When LaY [R3m] is calculated with PET-OMAD-S (machine-learned potential), the E_f is 0.05 eV atom⁻¹. When SnSeS [Imma] is calculated with PET-MAD-S 1.6 (machine-learned potential), the E_f is -0.46 eV atom⁻¹. We ran PET-OMat-S (machine-learned potential) on WCo2 [Fd-3m] and found that its E_f is 0.02 eV atom⁻¹. We ran DFT-PBE on Cd3HgSe4 [Pm] and found that its E_f is -0.53 eV atom⁻¹. We ran DFT-PBE on SnSi2Ge3 [I-4m2] (remark: doubtful: it includes the strain energy of another functional's geometry) and found that its E_f is 0.09 eV atom⁻¹. When ZrTi [C2/m] is calculated with LAK (remark: doubtful: it includes the strain energy of another functional's geometry), the E_f is 0.09 eV atom⁻¹. We ran vdW-DF-cx on CdHgSSe [P3m1] (remark: doubtful: it includes the strain energy of another functional's geometry) and found that its E_f is -0.44 eV atom⁻¹. We ran SevenNet-0 (machine-learned potential) on AuNiPdSn [P3m1] and found that its E_f is -0.08 eV atom⁻¹. We ran SCAN on InGaS3 [R3c] (remark: doubtful: it includes the strain energy of another functional's geometry) and found that its E_f is -0.68 eV atom⁻¹. When Ga5N2PSb2 [Cm] is calculated with LAK (remark: doubtful: it includes the strain energy of another functional's geometry), the E_f is -0.13 eV atom⁻¹. We ran DFT (LDA) on B6P [R-3m] and found that its E_f is -0.30 eV atom⁻¹. When B6P (R-3m) is measured, the formation enthalpy is -129.7 kJ/mol (298 K, from white phosphorus; uncertainty up to 25 kcal/mol; assumed Debye temperature used, vapour equilibrium). When Fe2Ni3 [C2/m] is calculated with MACE-MPA-0 (machine-learned potential), the E_f is -0.03 eV atom⁻¹.